Simulation summary

compound; symmetry; method; remark; highest-frequency Γ mode without LO–TO splitting [1/cm]
magnesium aluminum selenide Mg2Al2Se5; P-3m1, #164; r²SCAN+rVV10; without LO-TO splitting; 480